Computed values

crystal & space group & system & theory & remark & valence band maximum below the vacuum level [eV] & experiment \\
\hline
ScInGa2O6 & P-3m1 & (10-10) surface, 11.5 Å film & GGA-PBE & - & 6.46 & - \\
(010) NbVO$_5$ surface & Cm & 9.3 Å slab & DFT-LDA & - & 6.89 & - \\
(100) HfGeO$_4$ surface & I$\bar{4}$m2 & 5.7 Å slab & HSE06@PBE & - & 7.69 & - \\
(11$\bar{2}$0) GaAlN$_2$ surface & R3m & 9.4 Å slab & optB86b-vdW & - & 5.81 & - \\
romarchite (SnO) & - & freestanding sheet, 2L & PBEsol+D3(BJ) & - & 4.44 & SnO (P4/nmm): ionisation energy = 4.65 eV (film, p-type, measured in air, photoelectron spectroscopy in air) \\
berndtite (SnS$_2$) & P$\bar{3}$m1 & freestanding sheet, 1L & r2SCAN+rVV10 & - & 7.08 & SnS2 (P-3m1): ionisation energy = 6.44 eV (single crystal, 300 K, slight surface contamination, possible band bending, XPS) \\
(11$\bar{2}$0) 2H-SiGe surface & - & 7.9 Å layer with hydrogen surface passivation & r²SCAN & - & 4.90 & - \\
(010) CaCdS$_2$O$_8$ surface & Amm2 & 10.4 Å slab & revPBE+D3 & - & 7.18 & - \\
In$_2$TeSe & R3m & freestanding sheet, 2L & PBE+D4 & doubtful & 5.06 & - \\
GaInAsSb & R3m & (11-20) surface, 6.6 Å film & GGA-PBE & - & 4.78 & - \\
(001) orthorhombic LaGaO$_3$ surface & Pnma & 8.3 Å slab & PBE+D3 & - & 6.01 & - \\
CdGeBrCl$_5$ & - & freestanding sheet & GGA-PBE & doubtful & 7.38 & - \\